Crystal, Symmetry, Case, Theory, Remark, Result
Cd2MgTe3(110) surface, "Cmc21, orthorhombic", 4.5-Å-thick slab, hybrid DFT (HSE06), -, VBM depth below vacuum 6.25 eV
Hg4Se3Te3Zn2, "P3m1, trigonal", "gallium atom occupying a zinc lattice site (next to 4 Se), substituted fraction x = 1/6", optB88-vdW, doubtful: it includes the strain energy of another functional's geometry, substitution energy 0.49 eV
PtAg, P4/nmm, "(110) surface, 3.9 Å film", hybrid DFT (HSE06), doubtful, average DOS within approximately ±0.2 eV of the Fermi level 0.527 states/eV per atom
CuPt7, "Fm-3m, cubic", "iron atom occupying a copper lattice site, substituted fraction x = 1/4", DFT (r2SCAN), -, cell length a 7.812 Å; average of the 12 shortest interatomic distances from the doping site 2.756 Å; ΔV/V (per-atom volumes) 0.232 %
AlFe4Hf, "F-43m, cubic", -, AM05, -, average DOS within approximately ±0.4 eV of the Fermi level 0.820 states/eV per atom; spin polarization P close to the Fermi level 0.59 %; maximum local spin moment 1.679 μB
PtPu2(001) surface, "Pnma, orthorhombic", 4.6-Å-thick slab, DFT (PBEsol), -, ⟨d_NN⟩ 2.796 Å; geometric slab thickness excluding atomic radii 2.874 Å; minimum nearest-neighbour distance 2.796 Å
Si8Ti7V, "Pmmm, orthorhombic", "tantalum atom occupying a titanium lattice site (site 5 of 5), substituted fraction x = 1/14", optB86b-vdW, -, average DOS within approximately ±0.4 eV of the Fermi level 0.653 states/eV per atom
LiO8Sb3, "P21/c, monoclinic", "magnesium atom occupying a lithium lattice site, substituted fraction x = 1/4", hybrid DFT (HSE06), -, theoretical maximum bandgap in the neighbourhood of the Fermi energy 2.643 eV; theoretical occupied-unoccupied gap 0.000 eV